Calculated properties

Crystal  System  Method  Interatomic distance between the reacting carbon and hydrogen atoms at the transition state [Å]  Interatomic distance between the reacting hydrogen and ruthenium atoms at the transition state [Å]  Interatomic distance between the reacting carbon and ruthenium atoms at the transition state [Å]
bare Ru(0001)  reaction Ru(EtCp)2 → C14H17Ru* + H* (by C-H scission; Ru(EtCp)2 = bis(ethylcyclopentadienyl)ruthenium) at a full inhibitor layer of 1,3-diisopropylimidazol-2-ylidene (bound by IiPr → C9H15N2* + ½ H2; 1.9 per nm²), 1.57 nm² cell  r²SCAN+rVV10  1.41  2.34  2.35